{"formula": "Hf2Si on Ge(001)", "xc": "r2SCAN meta-GGA", "interfacial energy γ [J m-2]": 0.82}
{"formula": "CuTe on F-terminated diamond(111)", "xc": "r2SCAN with HSE06 band edges", "remark": "this method failed its lab check", "n-type barrier height [eV]": 1.75, "p-type barrier height [eV]": 3.55}